Computed values

* 4H-SiC (P63mc), Mg on Si's site, 4H polytype, charge +1, spin 3/2, on the quasi-cubic site of Si, about C3v symmetry: PBEsol on HSE06 geometries total carbon spin population 2.67 electrons, total magnesium spin population 0.12 electrons, total silicon spin population 0.21 electrons